When orthorhombic tungstia (Pbcm) is calculated with r²SCAN, the lattice thermal conductivity along a at 300 K by the Boltzmann equation in r2SCAN is 9.01 W/(m K), the lattice thermal conductivity along b at 300 K by the Boltzmann equation in r2SCAN is 6.54 W/(m K), the lattice thermal conductivity along c at 300 K by the Boltzmann equation in r2SCAN is 5.42 W/(m K), the free path beyond which half of the heat is carried at 300 K by the Boltzmann equation in r2SCAN is 14.7 nm, the mean lattice thermal conductivity with one isotope of each element at 300 K by the Boltzmann equation in r2SCAN is 7.00 W/(m K) and the share of the heat-carrying phonons' scattering that is by four-phonon collisions at 300 K by the Boltzmann equation in r2SCAN is 7.0 %.

When monoclinic Ba$_{4}$Ca$_{2}$NdAgHf$_{8}$O$_{24}$ (Pm) is calculated with r²SCAN, the lattice thermal conductivity along a at 300 K by the Boltzmann equation in r2SCAN is 1.76 W/(m K), the lattice thermal conductivity along b at 300 K by the Boltzmann equation in r2SCAN is 1.52 W/(m K), the lattice thermal conductivity along c at 300 K by the Boltzmann equation in r2SCAN is 1.81 W/(m K), the free path beyond which half of the heat is carried at 300 K by the Boltzmann equation in r2SCAN is 10.0 nm, the mean lattice thermal conductivity with one isotope of each element at 300 K by the Boltzmann equation in r2SCAN is 1.70 W/(m K) and the share of the heat-carrying phonons' scattering that is by four-phonon collisions at 300 K by the Boltzmann equation in r2SCAN is 13.6 %.

When orthorhombic Cu$_{2}$HgSiTe$_{4}$ (Pmn2$_{1}$) is calculated with r²SCAN, the lattice thermal conductivity along a at 300 K by the Boltzmann equation in r2SCAN is 2.46 W/(m K), the lattice thermal conductivity along b at 300 K by the Boltzmann equation in r2SCAN is 1.77 W/(m K), the lattice thermal conductivity along c at 300 K by the Boltzmann equation in r2SCAN is 2.27 W/(m K), the free path beyond which half of the heat is carried at 300 K by the Boltzmann equation in r2SCAN is 139.2 nm, the mean lattice thermal conductivity with one isotope of each element at 300 K by the Boltzmann equation in r2SCAN is 2.20 W/(m K) and the share of the heat-carrying phonons' scattering that is by four-phonon collisions at 300 K by the Boltzmann equation in r2SCAN is 17.4 %.

When orthorhombic indium(II) sulfide (Pnnm) is calculated with r²SCAN, the lattice thermal conductivity along a at 300 K by the Boltzmann equation in r2SCAN is 3.08 W/(m K), the lattice thermal conductivity along b at 300 K by the Boltzmann equation in r2SCAN is 6.49 W/(m K), the lattice thermal conductivity along c at 300 K by the Boltzmann equation in r2SCAN is 8.80 W/(m K), the free path beyond which half of the heat is carried at 300 K by the Boltzmann equation in r2SCAN is 91.8 nm, the mean lattice thermal conductivity with one isotope of each element at 300 K by the Boltzmann equation in r2SCAN is 6.14 W/(m K) and the share of the heat-carrying phonons' scattering that is by four-phonon collisions at 300 K by the Boltzmann equation in r2SCAN is 6.3 %.